First-principles data

formula; case; theory; remark; E_seg relative to a substitutional site in bulk Au (negative if bound) [eV]
Pb at the Σ7 (321)[-111] symmetric tilt grain boundary in fcc Au; substituting for Au 3.7 Å from the boundary plane, one solute atom per 0.95 nm²; r²SCAN; this method missed its lab check; -0.26